Simulation summary

PBE0-D3(BJ)//ωB97X-D3(BJ) gives the gas-phase dissociation AcOnBu → CH3CH2CH2CH2O + CH3CO (parent molecule: butyl acetate) (remark: not checked against measurements) a bond dissociation energy at 0 K of 4.09 eV.
ωB97X-D3(BJ) predicts that gaseous Si(vinyl)F2⁺ (singlet, cation of: difluoro(vinyl)silicon) has a zero-point vibrational energy (ZPVE) of 1.351 eV, a lowest harmonic vibrational wavenumber of 99 cm⁻¹ and a max. harmonic vib. freq. of 3258 cm⁻¹.
rev-vdW-DF2//PBE0-D3(BJ) predicts that the gas-phase reaction MoO2I → MoOI + O (remark: not checked against measurements) has a ΔH_r(T = 298 K) of 686.0 kJ/mol.
DFT (r2SCAN) predicts that substitutional As (As_Si) in Si (q = +1) has a distance of the arsenic atom from its nominal lattice position of 0.00 Å.
hybrid DFT (HSE06) gives interstitial Ti in monoclinic HfO2 (P21/c) (net spin 0 μB at charge 0 and 1 μB at charge -1) (remark: the spin is unsure) an acceptor ionization energy (0/-) of 5.14 eV and a trap depth E_c − E_t (0/-) of 0.58 eV.
DFT (PBEsol) predicts that off-center B on Mo's site in Mo3Si (Pm-3n) (remark: not checked against measurements) has a formation energy relative to the most stable B site in the extreme Mo-rich limit, where a native defect has zero formation energy of 2.90 eV, a formation energy relative to the most stable B site in the extreme Si-rich limit, where a native defect has zero formation energy of 0.00 eV and a relative formation energy of B (most stable site = 0) at chemical potentials midway between the two limits of 1.04 eV.
r2SCAN+rVV10 gives pseudomorphic Pt/TaC(100) with a clean substrate surface (3 atomic layers) a vacuum level relative to the Fermi level of 5.53 eV, a nearest-neighbor distance from the first layer to substrate C of 2.00 Å, a first-layer Bader charge per atom of -0.27 e, an absolute value of the Hirshfeld-projected spin moment per atom, top layer of 0.28 Bohr magnetons and a d-band center of the top layer relative to the Fermi level of -2.18 eV.
r2SCAN with HSE06 band edges gives Ga substituting for W (Ga_W) in WO3 (P21/c) (growth conditions chosen to minimise the dopant's formation energy, chemical potentials of -3.57 eV (Ga) and -5.96 eV (W) referenced to the elements) (remark: not checked against measurements) a ΔE_f(q = +2) with the Fermi energy at the VBM of 1.84 eV, a ΔE_f(q = +1) with the Fermi energy at the VBM of 3.15 eV, a ΔE_f(q = 0) with the Fermi energy at the VBM of 4.55 eV and a ΔE_f(q = -3) with the Fermi energy at the VBM of 8.89 eV.
PBE0-D3(BJ)//ωB97X-D3(BJ) gives the IrCl2 + SiH3Cl abstraction channel of the gas-phase IrCl3 + SiH3 reaction (remark: the same calculation in ωB97M-V missed its lab check on activation energies; strong spin-orbit coupling is left out) an activation enthalpy ΔH‡ at 298 K (quartet pathway, relative to isolated reactants) of -188.4 kJ/mol.
rev-vdW-DF2 on r2SCAN+rVV10 geometries predicts that one Sb atom on a free-standing trigonal-prismatic (1H) MoSe2 monolayer with two adjacent Se top-bottom pairs missing (remark: the same calculation in r2SCAN+rVV10 missed its lab check) has an E_b at the lowest-energy site, relative to the free atom (positive = bound) of 3.59 eV, a transition-state energy for penetration relative to the free atom of -2.16 eV, a relative energy of the deepest site (zero: adatom on pristine sheet) of -3.24 eV and a transition-state energy for passing through the sheet, relative to an adatom on the pristine sheet of -1.81 eV.
harmonic transition-state theory on rev-vdW-DF2 gives the reaction hfac* → CF3C(O)CC(CF3)O* + H* on Al-terminated θ-CuAl2(001) (hfac: hexafluoroacetylacetonate) (remark: this method missed its lab check on barriers; the surface itself rearranges; the saddle has no imaginary mode on a rigid slab; a much lower path may exist) a log10 of the rate constant of the forward reaction in s⁻¹ at 200 °C of -8.1, a log10 of the rate constant of the forward reaction in s⁻¹ at 300 °C of -4.3 and a log10 of the rate constant of the forward reaction in s⁻¹ at 400 °C of -1.7.
DFT (r2SCAN) gives a Ga atom (bonded to 4 O; 3.00 Å from the defect) at interstitial H (charge +1; as a hydroxyl; nearest metals In at 2.6 Å, Zn at 2.7 Å, In at 2.8 Å, Ga at 3.0 Å and In at 3.1 Å) in reduced-density amorphous InGaZnO4 (ρ = 5.53 g cm⁻³) (remark: not checked against measurements; a learned potential made the glass; without the cell's charged background, about 0.2 eV higher per unit of positive charge; with the core hole its sign may differ) an initial-state chemical shift of the Ga 1s binding energy from its mean in the defect-free film of 0.16 eV and an initial-state chemical shift of the Ga 1s XPS binding energy from the same atom's defect-free value of 0.05 eV.
DFT (r2SCAN) gives an O atom (bonded to 1 In and 3 Zn; to 4 Zn without the defect; 3.60 Å from the defect) at an O vacancy (charge +2; the missing O was bonded to 1 In and 3 Zn; nearest metals In at 2.1 Å, Zn at 2.3 Å, Zn at 2.7 Å, Zn at 3.1 Å and Zn at 3.2 Å) in amorphous In-Zn-O with In:Zn = 1:3 (remark: not checked against measurements; a learned potential made the glass; without the cell's charged background, about 0.2 eV higher per unit of positive charge; with the core hole its sign may differ) an initial-state chemical shift of the O 1s binding energy from its mean in the defect-free film of 0.44 eV and an initial-state chemical shift of the O 1s XPS binding energy from the same atom's defect-free value of -0.21 eV.
r2SCAN + T-matrix predicts that a Zn interstitial defect (Zn_i) in C (Fd-3m) (q = -1, spin S = 1/2) (remark: not checked against measurements; leaves out scattering by the defect's spin or reorientation) has a resonant frequency of phonon–defect scattering of 6.9 THz.
r2SCAN+rVV10 predicts that a ferroelectric o-phase (Pca21) ZrO2 (111) layer between two grounded W-terminated WN (0001) contacts (6 cation planes thick, NiAs-type WN strained to fit the film, abrupt single-domain model, polarization counted from cubic fluorite, at the interface that the polarization points away from) (remark: not checked against measurements) has an interplanar distance from the film's interfacial cation layer to the nearest electrode plane of 2.86 Å, a first-layer buckling of the electrode of 0.24 Å, a Bader charge summed over the near half of the electrode, per interface area of 2.45 e/nm², a mean O Bader charge (outermost O sites of the film) of -1.28 e and a furthest extent of the film's oxygen beyond its last cation layer towards the electrode of 1.24 Å.
r2SCAN+rVV10//rev-vdW-DF2 predicts that scission of a ring bond in cyclo[C(CH3)(O)CHCHCHCH]*, yielding CH3C(O)CHCHCHCH*, on Rh(211) (remark: not checked against measurements; the slab's lower magnetic state isn't used) has a ΔE of reaction with adsorbates at infinite separation of -0.43 eV.